| formula | symmetry | system | method | remark | zinc-67 nuclear quadrupole coupling constant (NQCC) [MHz] | atomic spin population (Voronoi partitioning) [electrons] |
|---|---|---|---|---|---|---|
| InGaZnO4 | P2/m | Si on Ga's site next to interstitial O, Ga and Zn ordered in rows, charge 0, spin 1/2, about C1 symmetry, nucleus: Zn with 5 O at 2.00 to 2.28 Å, 2.36 Å from the atom with the most spin | r2SCAN on HSE06 geometries | this charge is never the stable one | -10.3 | 0.015 |
| wurtzite ZnO | P63mc | vacancy of O next to a vacancy of O, charge +1, spin 1/2, about C1 symmetry, nucleus: Zn with 3 O at 1.93 to 1.94 Å, 3.35 Å from the atom with the most spin | r2SCAN on HSE06 geometries | this charge is never the stable one | 44.0 | 0.149 |